DFT results

SrInGaF6 (space group P312) / DFT-r2SCAN / energy of formation: -3.03 eV/atom
Mo2N (space group Pmm2) / DFT-r2SCAN / energy of formation: -0.33 eV/atom; vs measured: Mo2N (phase not stated): formation enthalpy -19.5 kcal/mol, or -0.282 eV/atom (298.15 K, combustion calorimetry)
Cu3CrO6 (space group R-3) / DFT-r2SCAN / energy of formation: -0.99 eV/atom
ThICl (space group P2_1/m) / r2SCAN+rVV10 / energy of formation: -1.65 eV/atom
TaP2NCl12 (space group C2/c) / r2SCAN+rVV10 / energy of formation: -1.18 eV/atom
Tl3LaNp2S6 (space group C2/m) / r2SCAN+rVV10 / energy of formation: -1.57 eV/atom
Na4Y3NpSe8 (space group R-3m) / r2SCAN+rVV10 / energy of formation: -1.93 eV/atom
MnCo3B4 (space group Pm) / DFT-r2SCAN / energy of formation: -0.28 eV/atom
FrRbO2 (space group C2/c) / r2SCAN+rVV10 / energy of formation: -1.13 eV/atom
KYGa2I6 (space group R3) / r2SCAN+rVV10 / energy of formation: -1.07 eV/atom
Rb2LiPuI5 (space group Cmc2_1) / r2SCAN+U / energy of formation: -1.57 eV/atom
Ru2FeAl (space group Fm-3m) / DFT-r2SCAN / energy of formation: -0.39 eV/atom